{"compound": "diamond-cubic Ge", "system": "pair made of a substitutional Al impurity and a substitutional S impurity (Al_Ge–S_Ge), minimum-energy configuration at every charge state", "method": "HSE06", "(+/0) donor level above the valence band [eV]": 0.47, "pressure coefficient of ε(+1/0) − E_V [meV/GPa]": 17, "pressure coefficient of the (+1/0) transition level relative to the conduction band, as depth below the CBM [meV/GPa]": 34}
{"compound": "rutile SnO2", "space_group": "P4_2/mnm", "system": "pair made of F at the O position and N at the O position (F_O–N_O), charge +1, spin 1/2, about C2v symmetry, nucleus: N with 3 Sn at 2.09 to 2.15 Å, part of the defect and with the most spin", "method": "r2SCAN on HSE06 geometries", "remark": "in a test radical the isotropic part was over 25% off the all-electron value", "a_iso(¹⁴N) [MHz]": 60.2, "dipolar hyperfine coupling T of ¹⁴N (A∥ = A_iso + 2T) [MHz]": 41.6}
{"compound": "amorphous InGaZnO_x (In/Ga/Zn molar ratio 2/1/2)", "system": "Ga atom (neighbours O at 1.89, 1.92, 1.92 and 1.98 Å; H at 1.75 Å; nearest metal Ga at 2.98 Å; 1.75 Å from the defect) at interstitial H (charge -1; as H on metal; nearest metals Ga at 1.7 Å, In at 1.8 Å, Zn at 3.0 Å, In at 3.0 Å and Zn at 3.1 Å)", "method": "r2SCAN", "remark": "such values missed their lab check; a learned potential made the glass; usually not the lowest form at this charge; includes a lasting rearrangement of the glass", "gallium-71 quadrupolar coupling C_Q [MHz]": 16.8, "asymmetry parameter of the nuclear quadrupole interaction": 0.14}
{"compound": "Si(100)-(2×1), with one OH and one H on each dimer, and every OH on the same side of the row", "system": "band of the Si-O stretch of OH bonded to Si (mixed with the bend of OH bonded to Si; one mode per cell) at the reacting site after the step O-H* + HfCl4 → O-HfCl3* + HCl, 1.2 nm² cell", "method": "rev-vdW-DF2", "remark": "the product may have lower forms", "harmonic frequency ω [1/cm]": 773}
{"compound": "reaction Ir(hfac)(CO)2* → Ir(CO)2* + hfac* on Ir(211) precovered with 5.5 CH3 per nm²", "system": "1.82 nm² cell, hfac: hexafluoroacetylacetonate", "method": "r2SCAN+rVV10//rev-vdW-DF2", "remark": "the same calculation in rev-vdW-DF2 missed its lab check on clean surfaces' barriers", "activation energy from the adsorbed reactant [eV]": 0.61, "apparent activation barrier, referenced to the gas-phase reactant [eV]": -2.79, "transition-state destabilisation relative to the clean surface, both energies referenced to the gas (positive = less stable) [eV]": 1.88}
{"compound": "tungsten (110) (clean starting surface, added hydrogen coverage 21.2 nm⁻²)", "system": "recoil ejection of H from the surface, single trajectory, topmost H bonded to 2 W atoms of the slab and given 2.985 eV of kinetic energy along the outward normal, 0.85 nm² supercell, T = 0 K", "method": "r2SCAN molecular dynamics", "spin moment inside the atomic spheres of the hydrogen at 2.34 fs [μB]": 0.00, "spin moment inside the atomic spheres of the hydrogen at 5.26 fs [μB]": 0.00, "spin moment inside the atomic spheres of the hydrogen at 9.69 fs [μB]": 0.30, "spin moment inside the atomic spheres of the hydrogen at 16.59 fs [μB]": 0.36, "spin moment inside the atomic spheres of the hydrogen at 24.11 fs [μB]": 0.38}
{"compound": "4H-SiC", "system": "Cr at an interstitial site (Cr_i), 4H polytype, Q = +1 e, 1 unpaired electron(s), no phonon scattering by free carriers, 1×10²⁰ cm⁻³ of the defect, orientation-averaged", "method": "PBEsol (partly with r2SCAN force constants) + T-matrix and Boltzmann transport", "remark": "the same calculation in r2SCAN missed its lab check on dopants that give free carriers; the defect's scattering is probably a little low; leaves out scattering by the defect's spin or reorientation", "lattice thermal conductivity κ_L at 300 K with the defect modeled as a massless force-constant perturbation [W/(m·K)]": 312}
{"compound": "cuprite (Cu2O)", "system": "H at an interstitial site (H_i), overall spin moment 1 μB when the defect charge is 0, 0 μB when it is -1, metastable arrangement when it is 0", "method": "HISS", "remark": "such values missed their lab check", "E_em for electron capture at q = 0 (vertical, if radiative) [eV]": 1.16, "vertical excitation energy from the defect level to the CBM, initial charge state -1 [eV]": 2.03, "vertical emission energy for radiative capture of a hole by the defect in charge state -1 [eV]": 0.83, "vertical valence-band-to-defect transition energy, initial charge 0 [eV]": 1.69}
{"compound": "zircon-type HfSiO4", "system": "pair made of F at the O position and a missing O atom (F_O–v_O), charge -2, spin 1/2, about Cs symmetry, nucleus: Si with 2 O at 1.75 Å and 1 Hf at 2.51 Å, 2.51 Å from the atom with the most spin", "method": "r2SCAN on HSE06 geometries", "remark": "the isotropic part lacks core polarization", "A_iso(²⁹Si) [MHz]": 75.6, "anisotropic ²⁹Si hyperfine constant b (A∥ = a + 2b) [MHz]": -19.0}
{"compound": "interstitial O near the interface of SiO2 on the polar faces of Al0.25Ga0.75N", "system": "0.5 Å into the amorphous SiO2 from interface 2, the N face, (000-1), of Al0.25Ga0.75N against SiO2, bonded to 1 Ga + 1 Si at charge +2, bonded to 1 Ga + 1 Si at charge -2, Fermi level at the VBM of Al0.25Ga0.75N, against O2 molecules", "method": "HISS", "remark": "one site in one model; the defect moves or rebonds away from this site; not checked against measurements", "formation energy of the defect with charge q = +1 [eV]": -1.34, "formation energy of the defect with charge q = 0 [eV]": -0.08}
{"compound": "Ce-doped MgZnO2 (Pmc2₁) with 3.12% of the Zn sites replaced by Ce (6.6×10²⁰ cm⁻³)", "system": "ordered-alloy model without spin-orbit coupling, periodic arrangement of neutral dopant atoms, undoped bulk r2SCAN cell dimensions", "method": "TASK on r2SCAN geometries", "remark": "not checked against measurements", "doping-induced shift of the lowest level of the split valence band edge (majority spin) [eV]": -0.075, "weight of the valence band maximum (VBM) state in its lowest split level, majority spin [%]": 36, "ΔE on doping, 2nd-lowest split VBM level (majority spin) [eV]": 0.026, "spectral weight of the second-lowest VBM-derived level (majority spin) [%]": 56}
{"compound": "interstitial H near the Si4O5N2/Si(001) interface", "system": "distance to interface 1 = 4.3 Å, in a-Si4O5N2, CN(N) = 1 at q = +1, CN(Si) = 1 at q = -1", "method": "r2SCAN", "remark": "one site in one model; one charge is only metastable; its depth differs with its charge; the same calculation in HSE06 missed its lab check", "E_t − E_v (+1/0), Si [eV]": 1.31}
{"compound": "amorphous In-Ga-O with In:Ga = 1:2", "system": "Ga atom (neighbours O at 1.87, 1.88, 1.92, 1.97 and 2.06 Å; nearest metal Ga at 2.87 Å; 2.35 Å from the defect) at interstitial H (charge +1; as a hydroxyl; nearest metals Ga at 2.3 Å, Ga at 2.4 Å, In at 2.8 Å, Ga at 3.0 Å and Ga at 3.0 Å)", "method": "HSE06 on r2SCAN geometries", "remark": "such values missed their lab check; a learned potential made the glass", "gallium-71 quadrupolar coupling C_Q [MHz]": -18.3, "asymmetry parameter of the nuclear quadrupole interaction": 0.17}
{"compound": "amorphous InGaZnO_x (In/Ga/Zn molar ratio 1/4/1)", "system": "O atom (bonded to 1 In and 2 Ga; 3.44 Å from the defect) at an O vacancy holding one H (charge -1; as H on metal; the missing O was bonded to 3 Ga; nearest metals Ga at 1.7 Å, Ga at 1.7 Å, Ga at 1.7 Å, Ga at 3.5 Å and Ga at 3.7 Å)", "method": "LAK on r2SCAN geometries", "remark": "such values missed their lab check; a learned potential made the glass; metals trap two of the electrons, and in HSE06 such forms are almost never as stable as charge +1", "oxygen-17 quadrupolar coupling C_Q [MHz]": 4.84}
{"compound": "amorphous InGaZnO_x (In/Ga/Zn molar ratio 2/3/1)", "system": "O atom (bonded to 3 In and 1 Zn; to 3 In without the defect; 3.33 Å from the defect) at interstitial H (charge -1; as H on metal; nearest metals Zn at 1.6 Å, Ga at 1.7 Å, Ga at 3.2 Å, Ga at 3.5 Å and Zn at 3.6 Å)", "method": "r2SCAN", "remark": "not checked against measurements; a learned potential made the glass; usually not the lowest form at this charge; without the cell's charged background, about 0.2 eV higher per unit of positive charge; with the core hole its sign may differ", "initial-state chemical shift of the O 1s binding energy from its mean in the defect-free film [eV]": -0.16, "O 1s BE shift (initial state only, same atom, defective minus pristine) [eV]": 0.57}
{"compound": "zinc-blende GaP", "system": "B at an interstitial site (B_i), charge state +1, free-carrier scattering neglected", "method": "r2SCAN + T-matrix and Boltzmann transport", "remark": "this method missed its lab check on dopants that give free carriers; the defect's scattering is probably a little low", "defect concentration for a 10% reduction in lattice thermal conductivity at 300 K [cm⁻³]": 8.6e+17, "defect concentration for a 50% reduction in lattice thermal conductivity at 300 K [cm⁻³]": 1.8e+19}
{"compound": "Si–N bond cleavage in Si(NH2)2(OH)-NH2 (a silicon nitride cluster model) by HF2⁻ with NH4⁺ in aqueous solution", "system": "extra explicit H2O: 3, etchant: 1 mol/L, preassociated, mechanism: associative", "method": "ωB97M-V/SMD//B3LYP-D4", "remark": "this method missed its lab check; ωB97M-V's Si-N barriers are far below those from measured etch rates", "ΔG‡ component at 25 °C from the electronic energy in vacuum [kJ/mol]": -1.7, "continuum solvation contribution to ΔG‡ at 25 °C [kJ/mol]": 33.0, "contribution of the zero-point energy change to the free energy of activation at 25 °C [kJ/mol]": -8.5, "thermal enthalpy contribution to ΔG‡ at 25 °C [kJ/mol]": -0.4, "−TΔS‡ at 25 °C [kJ/mol]": 1.8}
{"compound": "amorphous InGaZnO_x (In/Ga/Zn molar ratio 3/1/1)", "system": "O atom (bonded to 4 In; 2.78 Å from the defect) at an O vacancy with one H 2.1 Å away (charge -1; as H on metal; the missing O was bonded to 1 In and 3 Zn; the metals nearest to the vacant site are Zn at 1.6 Å, Zn at 1.9 Å, In at 2.0 Å, Zn at 2.7 Å and Zn at 3.3 Å)", "method": "HSE06 on r2SCAN geometries", "remark": "such values missed their lab check; a learned potential made the glass; it may ionize in a larger cell; metals trap two of the electrons, and in HSE06 such forms are almost never as stable as charge +1", "oxygen-17 quadrupolar coupling C_Q [MHz]": -3.11}
{"compound": "amorphous In-Zn oxide (In:Zn = 1:2)", "system": "O atom (bonded to 4 In at 2.22 to 2.47 Å), defect-free, quenched sample 7", "method": "LAK on r2SCAN geometries", "remark": "such values missed their lab check; a learned potential made the glass", "oxygen-17 quadrupolar coupling C_Q [MHz]": -1.85}
{"compound": "solid Fe(C13H9)(C5H5) (C13H9 has SMILES c1ccc2c(c1)cc1cccc[c-]12)", "system": "molecular crystal, space group Cmc21, 2 formula units per primitive cell", "method": "rev-vdW-DF2", "average length of the Fe–C bonds [Å]": 2.045, "shortest C···H contact between neighbouring molecules [Å]": 2.46, "shortest intermolecular d(C···C) [Å]": 3.47, "shortest intermolecular d(H···H) [Å]": 2.49}
{"compound": "Mg3CdTe4", "space_group": "P-43m", "system": "Sn on Te's site, an ordered alloy", "method": "DD-RSH-CAM", "remark": "a further charge may be stable", "most positive thermodynamically stable charge state [e]": 4, "minimum stable charge state [e]": -2}
{"compound": "hydroxylated α-cristobalite SiO2(101) (single silanols, 4.9 OH/nm²)", "system": "reaction O-H* + AsCl3 → O-AsCl2* + HCl (first ligand exchange), cell area 1.63 nm²", "method": "transition-state theory on r2SCAN+rVV10", "remark": "this method missed its lab check on barriers", "common logarithm of the rate coefficient in s⁻¹ for reaction from the adsorbed state at T = 300 °C": 3.9, "common logarithm of the rate coefficient in s⁻¹ for reaction from the adsorbed state at T = 400 °C": 5.0}
{"compound": "reactant complex of the gas-phase protolysis Rh(C2H4)2Cp + HBr → Rh(C2H4)2Br + CpH", "system": "spin-zero state", "method": "ωB97X-D3(BJ)", "S_rel (298 K, 1 bar, separated reactants as zero) [J/(mol K)]": -147.5, "Hirshfeld charge of the first reactant fragment [e]": 0.06}
{"compound": "wurtzite GaN", "space_group": "P63mc", "system": "B on Ga's site next to B on Ga's site, charge +1, C1 symmetry, local vibrational mode: the 8th highest of 13 found about its light atoms, in a phonon gap", "method": "r2SCAN", "remark": "further local modes may be missing", "fraction of the mode's kinetic energy on the defect B atom that is farther from its nearest N": 0.21, "fraction of the mode's kinetic energy on an N atom 1.65 Å from the defect's B (larger fraction of 2 such atoms)": 0.17, "fraction of the mode's kinetic energy on one N atom 1.66 Å from the defect B atom": 0.14, "fraction of the mode's kinetic energy on one N atom 1.60 Å from the defect B atom": 0.13, "fraction of the mode's kinetic energy on an N atom 1.65 Å from the defect's B (smaller fraction of 2 such atoms)": 0.12, "tilt of the mode eigenvector away from the c axis at the defect B lying further from its nearest N neighbour [degrees]": 38}
{"compound": "breakdown of OCCHCO already adsorbed on rhodium (100) into CHCO* and CO*", "method": "RPBE//rev-vdW-DF2", "activation energy from the adsorbed reactant [eV]": 0.07}
{"compound": "Mo(CO)6(ads) → Mo(CO)5(ads) + CO(ads) on Si-terminated MoSi2(112) (tetragonal phase) precovered with 3.6×10¹⁴ N(CH3)2 per cm²", "system": "supercell area of 1.65 nm²", "method": "rev-vdW-DF2", "r(Mo···C) of the scissile bond in the transition structure [Å]": 2.46, "absolute value of the transition-state imaginary frequency, frozen slab [1/cm]": 45, "net adsorbate charge at the transition state from Bader analysis [e]": -1.92, "ZPE correction to E_a,fwd [eV]": -0.05}
{"compound": "Mo", "space_group": "Im-3m", "system": "Pd solute atom at the (110) surface, surface: vicinal (5 4 -1), unreconstructed, step direction: [1-11], terrace width: 11.5 Å, line density: 1 Pd per 8.1 Å of step, site: step foot, top layer, substituting Mo", "method": "PBEsol", "remark": "converged only to about 0.04 eV", "change in work function (Φ − Φ_clean) [eV]": 0.03}
{"compound": "[VO2(C2H5NO2)2(H2O)]+ in water", "system": "trigonal bipyramidal, singlet, ligand bound by 2 carboxyl O, protonated at amine N ×2; ligand, in any protonation state: glycinate", "method": "B3LYP-D4/C-PCM with 12 explicit outer waters", "mean vanadium–carboxyl oxygen bond length [Å]": 1.997, "mean bond length ⟨V–O_oxo⟩ [Å]": 1.615, "average vanadium–water bond length [Å]": 2.052, "number of H-bonds donated by the solute to the outer waters": 5, "H-bond count with outer waters (solute as acceptor)": 5}
{"compound": "Re on Zr's site in amorphous ZrB2", "system": "mean over sites", "method": "RPBE on r2SCAN geometries", "remark": "not checked against measurements; a learned potential made the glass; sites were chosen for an easy hop of the host's atom", "binding energy to a neighboring Zr vacancy (positive = attractive) [eV]": 0.11}
{"compound": "rock salt ZnO with Al on 12.5% of the cation sites and compensating vacancies on 6.25% of the cation sites", "system": "stress-free, one quasi-random Zn39Al6O48 cell", "method": "HSE06 on r2SCAN+rVV10 geometries", "remark": "this method missed its lab check", "computed band gap (counting any defect levels) [eV]": 3.18}
{"compound": "Pt at the coincidence interface of Ru(0001) with β-Si3N4(0001)", "system": "1 solute per 1.58 nm², 25:3 surface unit cell match, twist angle 30°, Si3N4 strain 2.6% and 2.6%", "method": "PBEsol", "remark": "not checked against measurements; an idealized interface, with no sites tried inside the Si3N4", "segregation energy at the most stable site, relative to a substitutional site in bulk Ru (negative = favorable segregation) [eV]": -0.65}
{"compound": "Cl_i defect in amorphous In-Ga oxide, cation ratio In:Ga = 2:1", "method": "HISS", "remark": "a learned potential made the glass; not checked against measurements; a lower hop is often missed; one hop doesn't show how mobile it is; the sites that gave a value needn't be typical", "σ(E_a) over sites, lowest single hop of Cl, q = -1 [eV]": 0.55}